DFT results

ZnInGaO4 (space group No. 160), ordered approximation, O position with 1 Ga + 3 Zn in the first coordination shell / HSE06 / distance between O and its nearest Ga neighbour 1.97 Å / k_stretch(O–Ga) for the nearest Ga 4.7 eV/Å² / distance between O and its 3 nearest Zn neighbours 2.00 Å / O–Zn bond-stretching force constant (3 nearest Zn neighbours) 4.9 eV/Å²
dissociation of adsorbed Al(CH3CH(CH2)CH3)2F into adsorbed Al(CH3CH(CH2)CH3)F and CH3CH(CH2)CH3 on Al-terminated Al3Ti(110) / rev-vdW-DF2 (remark: this method missed its lab check) / barrier height from the adsorbed reactant to the transition state 0.23 eV / TS energy vs. gas-phase reactant -1.36 eV
α-quartz SiO2 (space group No. 154), silver substitutional on silicon, charge -2, spin 1/2, about C2 symmetry, nucleus: Ag with 4 O at 1.98 to 2.19 Å, part of the defect and with the most spin / PBEsol on HSE06 geometries (remark: transition-metal guests' couplings missed their lab check; the orbital term is left out, and may be large) / isotropic component of the silver-107 hyperfine tensor -75.1 MHz / axial component b of the ¹⁰⁷Ag hyperfine tensor (A∥ = A_iso + 2b) -29.8 MHz
rutile SnO2 (space group P42/mnm), Mg on Sn's site, charge 0, spin 1, about C2v symmetry / r²SCAN on HSE06 geometries / total magnesium spin population -0.01 electrons / total oxygen spin population 2.05 electrons / total tin spin population -0.04 electrons
bare Ru(0001), reaction Ru(chd)(CO)3 → Ru(chd)(CO)3* (between the inhibitors; Ru(chd)(CO)3 = tricarbonyl(1,3-cyclohexadiene)ruthenium) at a full inhibitor layer of (dimethylamino)trimethylsilane (bound by SiMe3(NMe2) → SiC5H14N* + ½ H2; 1.9 per nm²), 1.57 nm² cell / rev-vdW-DF2//r²SCAN+rVV10 (remark: not checked against measurements; the inhibitors move aside, over an unknown barrier) / reaction energy with the products still adsorbed, referenced to the separated reactants -2.47 eV
a single Pt adatom on Rh(100) / transition-state theory on RPBE with r²SCAN+rVV10's prefactor (remark: the same calculation in r2SCAN+rVV10 missed its lab check on barriers) / Γ_hop per path in the easiest direction at 25 °C 0.0041 s⁻¹ / Γ_hop per path in the easiest direction at 100 °C 3.7 s⁻¹ / Γ_hop per path in the easiest direction at 250 °C 8700 s⁻¹ / Γ_hop per path in the easiest direction at 400 °C 640000 s⁻¹
AlCl3 adsorbed on amorphous Si3N4 with 4.3 NH2 and 4.3 NH per nm², coverage 0.86 per nm², intact / ωB97M-V//r²SCAN+rVV10 (remark: not checked against measurements; one small patch, and a learned potential made the glass; the surface is metastable, as it has a lower form) / adsorption energy relative to ½ Al2Cl6 -1.88 eV
gas-phase DEA reaction e⁻ + CuF → Cu⁻ + F / r²SCAN-D4//ωB97X-D3(BJ) (remark: not checked against measurements) / thermodynamic energy threshold E_thr at 0 K 2.95 eV
reaction Mo((CH3)3CN)2Cl* → Mo((CH3)3CN)Cl* + (CH3)3CN* on Mo(110) / RPBE//rev-vdW-DF2 (remark: this method puts whole depositions too far uphill) / surface reaction energy ΔE, each adsorbate in its own cell -1.18 eV
gaseous SiMe2(NC4H8)⁺, singlet, cation of: dimethyl(pyrrolidino)silicon / ωB97X-D3(BJ) / q_Hirshfeld(Si) 0.64 e / net charge on each methyl ligand from Hirshfeld population analysis 0.08 e / Hirshfeld charge on the pyrrolidino ligand 0.21 e
Si dangling bond (backed by two N and one O) with added H near the interface of Si2N2O on Si(001), in the amorphous Si2N2O, 3.5 Å away from interface 1 / HSE06 (remark: one site in one model; a lower structure may be missing; not checked against measurements) / binding energy (positive if bound) relative to interstitial H 4.5 Å into the amorphous Si2N2O (Fermi level at the VBM of Si) 0.48 eV / binding energy (positive if bound) relative to interstitial H 4.5 Å into the amorphous Si2N2O (Fermi level at mid-gap of Si) 1.04 eV / binding energy (positive if bound) relative to interstitial H 4.5 Å into the amorphous Si2N2O (Fermi level at the CBM of Si) 1.60 eV
monoclinic HfO2 (space group P21/c), Cu on Hf's site, net spin 2 μB at charge +1 and 1 μB at charge 0 / HSE06 + one-dimensional multiphonon theory (remark: the same atoms are lower as another defect; the spin is unsure; the host also self-traps holes; near or past the s-wave limit, so it only shows fast capture; such values missed their lab check badly, and real capture can be far faster) / direct multiphonon hole capture cross-section at 300 K, charge state 0 1.5e-15 cm² / direct multiphonon hole capture cross-section at 150 K, charge state 0 5.9e-16 cm² / direct multiphonon hole capture cross-section at 450 K, charge state 0 2.4e-15 cm² / hole trapping coefficient at 300 K via direct multiphonon emission, trap charge state 0 prior to capture 9.9e-09 cm³/s / thermal activation energy of σp near 300 K, hole capture by the defect in charge state 0 0.03 eV
α-Al2O3 (space group No. 167), magnesium–carbon defect pair (Mg_Al–C_Al), charge 0, C1 symmetry, local vibrational mode: the 2nd highest of 3 / r²SCAN (remark: its lab check passed, but had no case like this) / vibrational frequency in the harmonic approximation 1358 cm⁻¹ / harmonic vibrational wavenumber after ¹²C → ¹³C isotopic substitution of the defect's C 1319 cm⁻¹
gas-phase reaction Al(CH3CH(CH3)O)(N(CH3)2)2 → Al(CH3CH(CH3)O)(N(CH3)2) + N(CH3)2 / ωB97M-V//PBE0-D3(BJ) in PySCF (remark: not checked against measurements) / 298 K enthalpy of reaction 390.5 kJ/mol
Si(001)-(2×1) slab with the remaining surface sites passivated by hydrogen, band of the antisymmetric Si-H stretch of SiH3 bonded to Si (one mode per cell) at the reacting site after the step Si2H6(g) → SiH3* + SiH3* (at neighbouring atoms of two dimers in one row (bare Si and bare Ge)), cell area 2.4 nm² / PBEsol (remark: the product may have lower forms) / vibrational frequency in the harmonic approximation 2150 cm⁻¹
V_O–H complex near the a-SiO2/a-InGaZnO4 interface, model 2, in the amorphous SiO2, 5.7 Å away from interface 1 / TASK (remark: one site in one model; shallow levels aren't counted; the passivant doesn't stay bonded at the defect; its depth differs with its charge) / most stable defect charge state with the Fermi energy at the amorphous InGaZnO4 valence-band edge 3 e / stable charge state at the CBM of amorphous InGaZnO4 0.00 e
electron ionization of gaseous SnBr with loss of a neutral bromine atom to leave Sn⁺ + 2e⁻ / B2GP-PLYP-D3(BJ)//ωB97X-D3(BJ) (remark: not checked against measurements) / thermodynamic energy threshold E_thr at 0 K 10.44 eV
gaseous RhH(CO)4, 10 Pa in 100 Pa N2 / unimolecular rate theory on CCSD(T)//PBE0-D3(BJ) (remark: the same calculation in ωB97M-V missed its lab check on main-group rates) / log10(k_max / s⁻¹) for total one-step unimolecular decomposition at 100 °C, with k_max an upper bound 4.4 / log10(k_max / s⁻¹) for total one-step unimolecular decomposition at 200 °C, with k_max an upper bound 5.6 / log10(k_max / s⁻¹) for total one-step unimolecular decomposition at 300 °C, with k_max an upper bound 6.2 / log10(k_max / s⁻¹) for total one-step unimolecular decomposition at 400 °C, with k_max an upper bound 6.5
silylation channel of the gas-phase Pt(CH3)2(CO)2 + SiH4 reaction leading to Pt(SiH3)(CH3)(CO)2 + CH4 / ωB97M-V//ωB97X-D3(BJ) (remark: not checked against measurements) / TS enthalpy at 298 K relative to separated reactants (singlet pathway, step 2 of 2) 92.4 kJ/mol
reaction Ti(N(CH3)2)2(NH)* → Ti(N(CH3)2)2N* + H* on N/Ti-terminated TiN(100) / harmonic transition-state theory on rev-vdW-DF2 (remark: this method missed its lab check on barriers) / log10(k1/s⁻¹), forward step, T = 200 °C 0.9 / log10(k1/s⁻¹), forward step, T = 300 °C 2.8 / log10(k1/s⁻¹), forward step, T = 400 °C 4.2 / common logarithm of the rate constant of the back reaction in s⁻¹ per site, at 300 °C and unit coverages 8.1
antipolar orthorhombic (Pbca) Hf0.5Zr0.5O2 doped with 6.25 cat.% Sc, charge-compensated by oxygen vacancies on 1.56% of the O sites, polar-phase (001) in-plane lattice, ε∥ = -3%, this phase in its lowest-energy epitaxial orientation, single quasirandom Hf15Zr15Sc2O63 supercell / r²SCAN (remark: not checked against measurements) / energy relative to the polar orthorhombic Pca2_1 film -82.2 meV per formula unit